| Crystal | System | Functional | Remark | E_form from 0.75 perovskite-type SrTiO3 and 0.25 perovskite-type BaZrO3 [meV per formula unit] |
|---|---|---|---|---|
| perovskite-type SrTiO3/BaZrO3 superlattice with (111) interfaces | alternating 3 and 1 cation planes, zero stress | r²SCAN+rVV10 | not checked against measurements | 125.3 |